DFT results

crystal & symmetry & system & theory & remark & result \\
\hline
Pd2S & P4/mmm & - & r²SCAN & - & net spin moment 0.00 μB per atom \\
Ta3As2Se & P-62m & spin-orbit: if heavy & the Boltzmann equation for a metal (on r²SCAN's electron-phonon coupling, with PBEsol's spin-orbit correction) & - & phonon contribution to the electrical resistivity at room temperature 19.59 μΩ cm; electrical resistivity due to phonon scattering at room temperature in the direction of highest conductivity (r²SCAN plus any spin-orbit coupling correction) 15.62 μΩ cm; ρ$_{max}$/ρ$_{min}$ over directions (r2SCAN, SOC-corrected where applicable) 1.44; r2SCAN electron mean free path at room temperature, including any spin-orbit correction 8.8 nm; r2SCAN Drude scattering time τ of electrons at room temperature, including any SOC correction 15.4 fs; line resistivity at 8 nm linewidth and 300 K (square cross-section, r2SCAN with any spin-orbit coupling correction) 26.7 μΩ cm \\
HfTiO4 & I-4m2 & gap: G0W0 & the Bethe-Salpeter equation (on r²SCAN's bands, from G0W0's gap) & - & computed E$_{opt}$ (lowest bright exciton, QP gap from G0W0) 3.81 eV \\
NaBa$_4$Be$_2$Zr$_2$B$_6$O$_{18}$Cl$_3$ & P4$_2$nm, no. 102 & - & r²SCAN & without LO-TO splitting & ω$_{max}$(Γ) 1401 cm-1 \\